- aqueous [Mn(H3SiO4)2(H2O)4], octahedral, sextet, ligand bound by 2 O, protonated at O ×6; ligand, in any protonation state: silicate: ωB97M-V/SMD//B3LYP-D4 with no outer waters IAO partial charge of Mn 1.44 e, mean intrinsic atomic orbital (IAO) charge per H3SiO4 ligand -0.83 e, average IAO charge per water ligand 0.05 e, net atomic charge of the most positive H from IAO population analysis 0.429 e, spin population on Mn 4.79